formula & symmetry & system & method & remark & WF [eV] \\
\hline
monoclinic Nb1 Pt1 S2 Se2 & Pm & free-standing 2D crystal, 2 layers & r2SCAN+D3(BJ)+SOC & doubtful & 5.15 \\
monoclinic hafnium sulfide (Hf2S3) & C2/m & (010) surface plane, 15.9 Å film & WC & - & 3.98 \\
MgSc3In2 & - & (110) film, about 8 Å thick, with Ga for the outermost In & LDA & - & 3.91 \\
monoclinic intermetallic Ta9Nb2 & C2/m & (110) surface plane, 8.9 Å film & HSE12 & - & 4.15 \\
orthorhombic niobium cobalt germanide (NbCoGe) & Pnma & (010) surface plane, 3.7 Å film & HSE06 & - & 4.56 \\
Ni3Sn2Sb & Cmcm & (100) surface, 17.7 Å film & HSE06 & - & 4.60 \\
TiTa2Mo6 & P-31m & (11-20) surface, 7.7 Å film & BEEF-vdW & - & 4.22 \\
cubic intermetallic Y2ZnAl & Fm-3m & (110) surface plane, 5.0 Å film & HSE06 & - & 3.45 \\
HT-TiPtGe & Pnma & (010) surface plane, 5.8 Å film & MS-PBEl & - & 4.43 \\
Zn2In3 & - & (100) film, about 11 Å thick, with Mg for the outermost In & EV93 & doubtful: the run may have ended in a false, metastable or unconverged electronic or spin state & 3.55 \\
tetragonal intermetallic AgCu2Al2 & P4/mbm & (100) surface plane, 10.7 Å film & HISS & doubtful & 4.49 \\
hexagonal S1 Te1 Y2 & P6_3/mmc & (11-20) surface plane, 4.0 Å film & LDA & - & 3.90 \\